Calculated properties

Task: estimate the rev-vdW-DF2 result for CrB-type HfAl (Cmcm) (remark: not checked against measurements).
Answer: harmonic formation free energy at 200 °C -0.378 eV atom⁻¹, harmonic formation free energy at 300 °C -0.373 eV atom⁻¹ and harmonic formation free energy at 400 °C -0.369 eV atom⁻¹

Q: What does LAK on r2SCAN geometries give for a Zn atom (bonded to 4 O; 2.45 Å from the defect) at interstitial H (charge -1; as a hydroxyl; nearest metals Zn at 2.4 Å, Zn at 2.4 Å, Zn at 2.6 Å, In at 2.6 Å and In at 2.7 Å) in a-InGaZnO (In:Ga:Zn = 3:1:2) (remark: such values missed their lab check; a learned potential made the glass; it may ionize in a larger cell; metals trap two of the electrons, and in HSE06 such forms are almost never as stable as charge +1; the sign means little, as η is near 1)?
A: The ⁶⁷Zn quadrupole coupling constant (C_Q) is 22.8 MHz.

Q: What does HISS give for oxygen vacancy near the a-Al₂O₃/a-InGaZnO₄ interface (0.6 Å into the amorphous Al2O3 from interface 1, total charge +1, reaction: H in the O vacancy → the vacancy + H on a nearby anion) (remark: one path at one site in one model; may include a change elsewhere in the stack; not checked against measurements)?
A: The forward activation energy is 1.60 eV.

Task: estimate the r2SCAN ΔSCF on HSE06 geometries result for a C atom (bonded to 1 C at 1.67 Å and 4 Si at 1.78 to 1.89 Å; 1.7 Å from the defect's centre; 1.7 Å into the 4H-SiC from the interface at the Si face (0001) of 4H-SiC) at a C dangling bond (backed by three Si, a C adatom over a second-layer C) (charge +1; at the interface at the Si face (0001) of 4H-SiC) in a stack of SiO₂ (nitrided) on SiC (4H polytype, polar planes) (remark: atoms' shifts narrowly missed their lab check; one small model of the interface).
Answer: EB(C 1s, with defect) − EB(C 1s, same atom without defect) 2.26 eV

Q: What does binary-encounter-Bethe (BEB) theory on Hartree-Fock orbitals with an ωB97M-V threshold give for gaseous BOCl (name: chlorooxoboron) (remark: not checked against measurements)?
A: The electron-impact total ionization cross section (TICS) at 200 eV is 4.55 Å², the electron-impact total ionization cross section (TICS) at 500 eV is 2.74 Å² and the electron-impact total ionization cross section (TICS) at 1000 eV is 1.68 Å².

Q: What does LAK on r2SCAN geometries give for an O atom (bonded to 2 In and 2 Ga at 1.89 to 2.25 Å) in a-InGaZnO (In:Ga:Zn = 1:4:1) (pristine, quenched model 2) (remark: such values missed their lab check; a learned potential made the glass)?
A: The ¹⁷O quadrupole coupling C_Q (eQV_zz/h) is 1.65 MHz.

Task: estimate the HSE06 on r2SCAN geometries result for an O atom (bonded to 4 Zn; 3.68 Å from the defect) at interstitial H (charge -1; as H on metal; nearest metals Zn at 1.6 Å, In at 2.1 Å, Zn at 2.6 Å, Zn at 3.2 Å and Zn at 3.2 Å) in amorphous oxide of In and Zn in the atomic ratio 1:5 (remark: such values missed their lab check; a learned potential made the glass; usually not the lowest form at this charge).
Answer: ¹⁷O quadrupole coupling C_Q (eQV_zz/h) -1.70 MHz

Task: estimate the DFT (PBEsol) result for amorphous NbSi2 (melt-quenched) (remark: a learned potential made the glass).
Answer: density (ρ) 5.32 g/cc and volume change from the P6222 crystal with as many atoms (uncertain by 0.5 points or more) 7.3 %

Task: estimate the CCSD(T)//ωB97X-D3(BJ) result for the dissociation of HSCH₂CH₂SH into HSCHCH₂SH and H in the gas phase (parent molecule: 1,2-ethanedithiol) (remark: not checked against measurements).
Answer: bond dissociation energy at 0 K 3.96 eV

Q: What does transition-state theory on r2SCAN+rVV10 give for one NH3 molecule in amorphous SiN:H containing 20 at.% hydrogen (modeled as Si₄₄N₆₂H₂₆) (one cell, at the bottleneck, ring composition Si7N7, d(center–nearest atom, pristine glass) = 1.45 Å, contact d_min = 1.67 Å (H···H)) (remark: not checked against measurements; the glass is a bond-switching model; bonds of the glass change; for the intact gas, which may also react with the glass; a lower path may be missing; uncertain by an order of magnitude or more; a real film may be far more permeable)?
A: The common logarithm of that cell's permeation coefficient in mol/(m s Pa) for a dilute gas at 200 °C is -44.7 and the common logarithm of that cell's permeation coefficient in mol/(m s Pa) for a dilute gas at 400 °C is -36.1.

Task: estimate the DFT (r2SCAN) result for nitrogen substituting for oxygen in amorphous indium gallium zinc oxide (In:Ga:Zn = 2:1:3) (at the oxygen site bound to zinc at 1.88 and 1.92 Å and to indium at 2.04 Å before defect formation) (remark: a learned potential made the glass; not checked against measurements, and a related check on crystals missed; one site in one model).
Answer: energy of the oxygen vacancy filling reaction with half a molecule of N₂ (defect charge 0 unfilled and -1 filled, Fermi level at the conduction band minimum, negative if favoured) 1.32 eV and energy of the oxygen vacancy filling reaction with half a molecule of N₂ (defect charge +2 unfilled and -1 filled, Fermi level at the conduction band minimum, negative if favoured) 1.32 eV

Task: estimate the transition-state theory on rev-vdW-DF2//r2SCAN+rVV10 result for tetrakis(dimethylamido)molybdenum adsorbed on a full inhibitor layer of aniline (bound by aniline → C6H6N* + ½ H2; 2.0 per nm²), less one molecule per cell, on bare W(110) (1.48 nm² cell, gas at 10 Pa) (remark: not checked against measurements; with estimated vibrations).
Answer: log10 of the equilibrium fractional coverage of the molecular (non-dissociated) precursor state at 250 °C, ignoring its reactions 0.0

Q: What does HSE06 on r2SCAN+rVV10 geometries give for layered hexagonal AlN doped with 33.3 cat% In, held flat (in-plane cell vectors of the wurtzite phase's (0001) plane scaled by -3% biaxial strain, one special quasi-random Al₃₂In₁₆N₄₈ cell) (remark: not checked against measurements)?
A: The valence band maximum relative to that of the wurtzite film, aligned at the anions is 0.33 eV and the anion-aligned CBM shift from the wurtzite film is -0.70 eV.

Q: What does DFT (r2SCAN) give for Au on Si's site in diamond cubic Si (Fd-3m) (in its lowest form at each charge) (remark: the spin is unsure)?
A: The lowest eigenvalue of the elastic dipole tensor in charge state +1, with the Fermi level at the VBM (positive for lattice expansion) is -3.0 eV, the P2 (principal elastic dipole components ordered P1 ≤ P2 ≤ P3, positive = expansive), q = +1, EF = E_VBM is -3.0 eV and the maximum eigenvalue of the elastic dipole tensor Pij for q = +1 and EF = E_VBM (positive = expansive) is 10.6 eV.

Task: estimate the PBE0-D3(BJ) on r2SCAN+rVV10 geometries result for one He atom in bridged organosilica glass (SiCOH) with 25% CH₂ and 75% O bridges (simulated as Si₃₂C₁₆O₄₈H₃₂) (at one supercell's bottleneck, ringed by 7 Si and 7 O atoms and centred 2.46 Å from the nearest atom of the empty host, with a closest He–O contact of 2.52 Å) (remark: not checked against measurements; the glass is a bond-switching model).
Answer: gas permeation barrier, taken as the maximum insertion energy along the easiest path through the glass with respect to the free gas 0.08 eV and overall diffusion barrier along the optimal minimum-energy path (MEP) through the glass, referenced to the lowest-energy site 0.12 eV

Task: estimate the r2SCAN + one-dimensional multiphonon theory with HSE06 coupling result for interstitial Ru in alpha-Al2O3 (R-3c) (net spin 0 μB at charge +2 and 1 μB at charge +1) (remark: from an extrapolated curve; depends on where the coupling is taken; such values missed their lab check badly, and real capture can be far faster).
Answer: direct MPE electron capture cross section at room temperature (initial charge +2) 2.2e-14 cm²

Task: estimate the LDA on PBEsol geometries result for C atoms dispersed at random in the lattice interstices of cubic Al₃Sc (Pm3̄m) (concentration of 5.8 per 100 host sites).
Answer: N(EF) 0.35 states/(eV atom)

Q: What does rev-vdW-DF2//r2SCAN+rVV10 give for GeCl₄/hydroxylated anatase TiO₂(001), terminal OH density 4.7 nm⁻² (non-dissociative adsorption, θ = 0.78 nm⁻²) (remark: not checked against measurements; the real surface's reconstruction is left out)?
A: The adsorption energy E_ads (negative = exothermic) is -0.41 eV.

Task: estimate the r2SCAN+rVV10 result for the reaction Ru(tmm)(CO)3 → Ru(tmm)(CO)2* + CO (Ru(tmm)(CO)3 = tricarbonyl(trimethylenemethane)ruthenium) at a full inhibitor layer of butyltrihydroxysilane (bound by Si(nBu)(OH)3 → SiC4H11O3* + H*; 2.8 per nm²) on SiOCH, modeled as methylated amorphous SiO₂ with 2.8 Si-CH₃ and 1.4 OH per nm² (A = 1.45 nm² per cell) (remark: not checked against measurements; a surface atom is drawn up, over an unknown barrier; an unconfirmed saddle; one patch of a glass that a learned potential made; the slab may have a lower form).
Answer: transition-state energy referenced to the reactants at infinite separation 1.54 eV, reaction barrier from the adsorbed state 2.16 eV and increase in TS energy caused by the inhibitor, relative to the uninhibited surface, each at its best site 0.34 eV

Task: estimate the r2SCAN with half a core hole result for an O atom (neighbours Zn at 2.02 Å (which has 4 O), Zn at 2.06 Å (4 O), In at 2.20 Å (6 O)) in a-InGaZnO (In:Ga:Zn = 5:1:3) (defect-free, melt-quenched sample 3, broadened by 1 eV, energy scale aligned to the experimental peak of ZnO) (remark: not checked against measurements; a learned potential made the glass).
Answer: O K-edge absorption intensity at the top of peak 1 of 4 (as a cross section) 1.03 Mb, σ_abs at O K-edge peak 2 of 4 0.88 Mb, O K-edge XANES intensity at the top of peak 3 of 4 (as a cross section) 0.62 Mb and peak absorption cross section σ_peak at the oxygen K edge (4th peak out of 4) 0.58 Mb

Q: What does r2SCAN+rVV10 give for a C atom (bonded to 3 H and C) of intact adsorbed EtOH on Ir(111) surface with a 1/4 ML (2×2) oxygen overlayer in fcc hollow sites (coverage = 0.98/nm2)?
A: The internuclear distance of the carbon-hydrogen bond is 1.09 Å, the bond length d(C-C) is 1.50 Å and the z − z(top heavy atom of the adsorbate-free surface) is 2.3 Å.

Task: estimate the RPBE on r2SCAN+rVV10 geometries result for one Y atom on free-standing pristine monolayer 1T-PtS2 (remark: not checked against measurements; a trap on the path costs more to leave).
Answer: penetration barrier through the sheet from the landing site 1.05 eV

Task: estimate the r2SCAN+rVV10//rev-vdW-DF2 result for CH₂CH(a) → C₂H₂(a) + H(a) on the Al-terminated (100) face of RuAl (remark: the same calculation in rev-vdW-DF2 missed its lab check).
Answer: forward activation barrier from the adsorbed reactant 1.27 eV

Q: What does a collision-limit estimate on r2SCAN-D4//PBE0-D3(BJ) give for the gas-phase reaction AuMe3(C2Me2) → AuMe3 + butyne (C2Me2: 2-butyne, butyne: 2-butyne) (remark: not checked against measurements)?
A: The upper limit of log10 k∞ (k∞ in s⁻¹) at 200 °C is 8.7, the upper limit of log10 k∞ (k∞ in s⁻¹) at 300 °C is 10.3 and the upper limit of log10 k∞ (k∞ in s⁻¹) at 400 °C is 11.4.